{"formula": "CsMg3ZnSbAs2", "sg": "Pmm2", "xc": "hybrid DFT (HSE06)", "electron effective mass m* [mₑ]": 0.18}